{"compound": "reaction Al(CH3)* → Al* + CH3* on Al/Cu-terminated η2-CuAl(001) (axes b < c < a)", "method": "harmonic transition-state theory on optB88-vdW//rev-vdW-DF2", "remark": "the same calculation in rev-vdW-DF2 missed its lab check on barriers", "log10(k1/s⁻¹), forward step, T = 200 °C": 7.8, "log10(k1/s⁻¹), forward step, T = 300 °C": 8.5, "log10(k1/s⁻¹), forward step, T = 400 °C": 9.0, "base-10 logarithm of the per-site reverse rate constant in s⁻¹ at 300 °C and unit coverages": 7.6}